DFT-HSE06 predicts that selenium substituting for oxygen (SeO) in m-zirconium dioxide (charge +3, spin 1/2, on the O site with 3 Zr at a mean 2.09 Å, about C1 symmetry, nucleus: O with 1 Se at 1.90 Å and 3 Zr at 2.23 to 2.26 Å, 1.9 Å from the atom with the most spin) (remark: this charge is never the stable one) has a principal ¹⁷O hyperfine value (smallest in size) of -4.29 MHz, a principal ¹⁷O hyperfine value (middle in size) of -7.55 MHz, a principal ¹⁷O hyperfine value (largest in size) of -53.2 MHz and a core-polarization part of the isotropic ¹⁷O hyperfine coupling of 11.6 MHz.
DFT-HSE06 gives a pair made of carbon substituting for oxygen and fluorine substituting for oxygen (CO–FO) in HZO (HfZrO4) (Pc) (polar orthorhombic phase, Hf and Zr in alternate (001) planes, charge 0, spin 1/2, on the O site with 1 Hf and 2 Zr at a mean 2.11 Å and the O site with 2 Hf and 2 Zr at a mean 2.19 Å, about C1 symmetry, nucleus: O with 2 Zr at 2.00 to 2.19 Å and 1 Hf at 2.16 Å, 2.81 Å from the atom with the most spin) (remark: this charge is never the stable one) a principal ¹⁷O hyperfine value (smallest in size) of -5.06 MHz, a principal ¹⁷O hyperfine value (middle in size) of -5.19 MHz, a principal ¹⁷O hyperfine value (largest in size) of -14.2 MHz and a core-polarization part of the isotropic ¹⁷O hyperfine coupling of 2.27 MHz.
DFT-HSE06 gives Mg on Hf's site next to Y on Hf's site in monoclinic HfO2 (P21/c) (charge 0, spin 1/2, about C1 symmetry, nucleus: O with 1 O at 1.32 Å, 1 Hf at 2.26 Å and 1 Y at 2.39 Å, 1.32 Å from the atom with the most spin) a principal ¹⁷O hyperfine value (smallest in size) of 30.8 MHz, a principal ¹⁷O hyperfine value (middle in size) of 33.6 MHz, a principal ¹⁷O hyperfine value (largest in size) of -189 MHz and a core-polarization part of the isotropic ¹⁷O hyperfine coupling of 60.5 MHz.
DFT-HSE06 gives a pair made of aluminum substituting for gallium and lithium substituting for gallium (AlGa–LiGa) in β-gallium(III) oxide (C2/m) (charge +1, spin 3/2, on the Ga site with 4 O at a mean 1.84 Å and the Ga site with 6 O at a mean 2.00 Å, about C1 symmetry, nucleus: O with 2 Ga at 1.90 to 2.01 Å and 1 Li at 1.92 Å, 2.97 Å from the atom with the most spin) (remark: the ground state is unsure) a principal ¹⁷O hyperfine value (smallest in size) of 21.1 MHz, a principal ¹⁷O hyperfine value (middle in size) of 21.5 MHz, a principal ¹⁷O hyperfine value (largest in size) of -104 MHz and a core-polarization part of the isotropic ¹⁷O hyperfine coupling of 35.7 MHz.
DFT-HSE06 gives a pair made of fluorine substituting for oxygen and hafnium substituting for silicon (FO–HfSi) in low quartz (silica) (charge 0, spin 1/2, about C1 symmetry, nucleus: O with 2 Si at 1.62 Å, 1.62 Å from the atom with the most spin, the lower in isotropic coupling's size of 2 such) (remark: this charge is never the stable one) a principal ¹⁷O hyperfine value (smallest in size) of -39.6 MHz, a principal ¹⁷O hyperfine value (middle in size) of -39.9 MHz, a principal ¹⁷O hyperfine value (largest in size) of -52.0 MHz and a core-polarization part of the isotropic ¹⁷O hyperfine coupling of 2.15 MHz.
DFT-HSE06 gives a pair made of fluorine substituting for oxygen and gallium substituting for aluminum (FO–GaAl) in θ-aluminum oxide (C2/m) (charge 0, spin 1/2, on the Al site with 4 O at a mean 1.77 Å and the O site with 3 Al at a mean 1.83 Å, about Cs symmetry, nucleus: O with 2 Al at 1.74 to 1.82 Å and 1 Ga at 1.87 Å, 1.87 Å from the atom with the most spin, mean of 2 alike) (remark: this charge is never the stable one) a principal ¹⁷O hyperfine value (smallest in size) of -93.9 MHz, a principal ¹⁷O hyperfine value (middle in size) of -94.4 MHz, a principal ¹⁷O hyperfine value (largest in size) of -128 MHz and a core-polarization part of the isotropic ¹⁷O hyperfine coupling of 7.19 MHz.
DFT-HSE06 gives copper substituting for germanium (CuGe) in rutile germania (P4_2/mnm) (charge +1, spin 2, about C2v symmetry, nucleus: O with 1 Cu at 1.98 Å and 2 Ge at 1.98 to 2.04 Å, 1.98 Å from the atom with the most spin, mean of 2 alike) a principal ¹⁷O hyperfine value (smallest in size) of -2.91 MHz, a principal ¹⁷O hyperfine value (middle in size) of 12.5 MHz, a principal ¹⁷O hyperfine value (largest in size) of -84.1 MHz and a core-polarization part of the isotropic ¹⁷O hyperfine coupling of 31.8 MHz.
DFT-HSE06 gives Ga on Mg's site next to interstitial H in MgO (Fm-3m) (charge -1, spin 1/2, about C3v symmetry, nucleus: O with 6 Mg at 2.03 to 2.19 Å and 1 H at 2.09 Å, 3.7 Å from the atom with the most spin) (remark: this charge is never the stable one) a principal ¹⁷O hyperfine value (smallest in size) of -18.4 MHz, a principal ¹⁷O hyperfine value (middle in size) of -18.4 MHz, a principal ¹⁷O hyperfine value (largest in size) of -30.0 MHz and a core-polarization part of the isotropic ¹⁷O hyperfine coupling of 2.88 MHz.
DFT-HSE06 gives cobalt substituting for titanium (CoTi) in anatase titanium dioxide (I4_1/amd) (charge 0, spin 1/2, about C2v symmetry, nucleus: O with 1 Co at 1.77 Å and 2 Ti at 2.00 Å, 1.77 Å from the atom with the most spin) (remark: a lower, rearranged state exists) a principal ¹⁷O hyperfine value (smallest in size) of 9.62 MHz, a principal ¹⁷O hyperfine value (middle in size) of 20.4 MHz, a principal ¹⁷O hyperfine value (largest in size) of -69.3 MHz and a core-polarization part of the isotropic ¹⁷O hyperfine coupling of 18.6 MHz.
DFT-HSE06 gives yttrium substituting for zirconium (YZr) in tetragonal zirconium silicate (ZrSiO4) (I4_1/amd) (charge +1, spin 1, about C1 symmetry, nucleus: O with 1 Si at 1.66 Å and 2 Zr at 2.22 to 2.29 Å, 6.87 Å from the atom with the most spin) a principal ¹⁷O hyperfine value (smallest in size) of 2.55 MHz, a principal ¹⁷O hyperfine value (middle in size) of 3.26 MHz, a principal ¹⁷O hyperfine value (largest in size) of -80.5 MHz and a core-polarization part of the isotropic ¹⁷O hyperfine coupling of 23.5 MHz.
DFT-HSE06 predicts that a pair made of zirconium substituting for yttrium and the oxygen vacancy (ZrY–VO) in cubic yttria (Ia-3) (charge 0, spin 1/2, on the Y site with 6 O at a mean 2.28 Å, about C1 symmetry, nucleus: O with 4 Y at 2.23 to 2.30 Å, 4.28 Å from the atom with the most spin) has a principal ¹⁷O hyperfine value (smallest in size) of -5.20 MHz, a principal ¹⁷O hyperfine value (middle in size) of -5.35 MHz, a principal ¹⁷O hyperfine value (largest in size) of -12.9 MHz and a core-polarization part of the isotropic ¹⁷O hyperfine coupling of 1.72 MHz.
DFT-HSE06 predicts that a pair made of hafnium substituting for indium and magnesium substituting for indium (HfIn–MgIn) in c-indium(III) oxide (charge +1, spin 1/2, on the In site with 6 O at a mean 2.18 Å and the In site with 6 O at a mean 2.19 Å, about C1 symmetry, nucleus: O with 1 Mg at 2.18 Å and 2 In at 2.19 to 2.29 Å, with the most spin) has a principal ¹⁷O hyperfine value (smallest in size) of 72.3 MHz, a principal ¹⁷O hyperfine value (middle in size) of 74.0 MHz, a principal ¹⁷O hyperfine value (largest in size) of -276 MHz and a core-polarization part of the isotropic ¹⁷O hyperfine coupling of 100 MHz.
DFT-HSE06 predicts that a pair made of nitrogen substituting for arsenic and oxygen substituting for arsenic (NAs–OAs) in zinc-blende gallium arsenide (charge 0, spin 1/2, about Cs symmetry, nucleus: O with 3 Ga at 1.99 to 2.00 Å, part of the defect, 3.26 Å from the atom with the most spin) (remark: this charge is never the stable one) has a principal ¹⁷O hyperfine value (smallest in size) of -48.8 MHz, a principal ¹⁷O hyperfine value (middle in size) of -49.0 MHz, a principal ¹⁷O hyperfine value (largest in size) of -61.9 MHz and a core-polarization part of the isotropic ¹⁷O hyperfine coupling of 2.53 MHz.
DFT-HSE06 gives manganese substituting for hafnium (MnHf) in hafnon (hafnium silicate) (charge 0, spin 3/2, about C2v symmetry, nucleus: O with 1 Si at 1.60 Å and 1 Hf at 2.00 Å, 2.81 Å from the atom with the most spin, mean of 2 alike) a principal ¹⁷O hyperfine value (smallest in size) of -0.38 MHz, a principal ¹⁷O hyperfine value (middle in size) of -0.42 MHz, a principal ¹⁷O hyperfine value (largest in size) of -3.94 MHz and a core-polarization part of the isotropic ¹⁷O hyperfine coupling of 0.55 MHz.
DFT-HSE06 predicts that rhodium substituting for zinc (RhZn) in zincite (zinc oxide) (charge 0, spin 3/2, about C3v symmetry, nucleus: O with 4 Zn at 1.96 to 1.98 Å, 5.01 Å from the atom with the most spin, mean of 6 alike) has a principal ¹⁷O hyperfine value (smallest in size) of -0.70 MHz, a principal ¹⁷O hyperfine value (middle in size) of -0.72 MHz, a principal ¹⁷O hyperfine value (largest in size) of -1.33 MHz and a core-polarization part of the isotropic ¹⁷O hyperfine coupling of 0.09 MHz.
DFT-HSE06 gives Mn on Sn's site in rutile SnO2 (P42/mnm) (charge 0, spin 3/2, about D2h symmetry, nucleus: O with 3 Sn at 2.05 to 2.07 Å, 3.8 Å from the atom with the most spin, mean of 4 alike) a principal ¹⁷O hyperfine value (smallest in size) of -0.86 MHz, a principal ¹⁷O hyperfine value (middle in size) of -1.03 MHz, a principal ¹⁷O hyperfine value (largest in size) of -1.83 MHz and a core-polarization part of the isotropic ¹⁷O hyperfine coupling of 0.13 MHz.
DFT-HSE06 predicts that Ni on Ti's site in tetragonal SrTiO3 (I4/mcm) (charge -1, spin 1/2, about C1 symmetry, nucleus: O with 1 Ti at 1.84 Å, 1 Ni at 2.05 Å and 4 Sr at 2.66 to 2.76 Å, 2.05 Å from the atom with the most spin, mean of 2 alike) (remark: some of the distortion may be the host's own) has a principal ¹⁷O hyperfine value (smallest in size) of -53.1 MHz, a principal ¹⁷O hyperfine value (middle in size) of -53.2 MHz, a principal ¹⁷O hyperfine value (largest in size) of -87.6 MHz and a core-polarization part of the isotropic ¹⁷O hyperfine coupling of 8.75 MHz.